zinc-blende CdTe in F-43m, Ag on Cd's site next to In on Cd's site, charge 0, atom: Te with 1 In at 2.80 Å, 1 Ag at 2.82 Å and 2 Cd at 2.85 to 2.86 Å, 2.8 Å from the defect / r²SCAN / ground-state Bader charge of Te: -0.52 e / Te Bader charge variation ΔQ with respect to the perfect lattice: 0.08 e